{"compound": "fluorinated m-HfO2(-111) slab with F coverage of 18.3 nm⁻²", "system": "one impact of a neutral 25 eV Kr atom, normal incidence, aimed 0.1 Å from the highest Hf atom, on a line passing 0.54 Å from an F 1.8 Å above the top and 0.10 Å from an Hf at the top, slab at 0 K, depths below the host's highest atom, negative above it", "method": "r2SCAN molecular dynamics", "remark": "one trajectory, not a mean", "kinetic energy of the target slab 1.3 fs into the simulation [eV]": 0.00, "kinetic energy of the target slab 9.8 fs into the simulation [eV]": 0.00, "kinetic energy of the target slab 18.4 fs into the simulation [eV]": 0.10, "kinetic energy of the target slab 29.1 fs into the simulation [eV]": 3.72, "kinetic energy of the target slab 41.1 fs into the simulation [eV]": 10.49, "kinetic energy of the target slab 56.6 fs into the simulation [eV]": 11.79}